Computed values

formula	system	functional	remark	cation layer 1–2 spacing change vs. bulk (layer 1 at the positive polar face) [%]	cation layer 2–3 spacing change vs. bulk (layer 1 at the positive polar face) [%]	cation layer 3–4 spacing change vs. bulk (layer 1 at the positive polar face) [%]	cation layer 4–5 spacing change vs. bulk (layer 1 at the positive polar face) [%]	cation layer 5–6 spacing change vs. bulk (layer 1 at the positive polar face) [%]	cation layer 6–7 spacing change vs. bulk (layer 1 at the positive polar face) [%]
slab model of the orthorhombic Pca21 HfO2 (101) surface (free-standing, 8 cation layers)	polar axis c, with 1 × (O added as a peroxide) on each face per 36 Å² cell	r2SCAN+rVV10	not checked against measurements; it may have no barrier to the lower form; only metastable	-18.5	8.4	-4.4	0.9	2.4	5.3